DFT results

Crystal	Space group	Case	Method	Result	experiment
Sc₄As₂SeS	P2/m, monoclinic	neutral V_As (site 1 of 2), 32-atom supercell	HSE06 hybrid DFT	density of states N(E) averaged over approximately EF ± 0.4 eV 0.356 states/eV per atom	-
cadmium silicon phosphide (CdSiP₂)	I4̄2d, tetragonal	Te_P, 1 in every 16 substituted	HSE06 hybrid DFT	computed largest Eg near the Fermi energy 1.732 eV; computed gap between the highest occupied and lowest unoccupied levels 0.000 eV	undoped CdSiP2 (I-42d): band gap 2.2 eV